With r2SCAN+D3(BJ), we obtain for SrBiBS4 (C2/m) (remark: doubtful: it includes the strain energy of another functional's geometry) a formation energy of -1.14 eV/atom.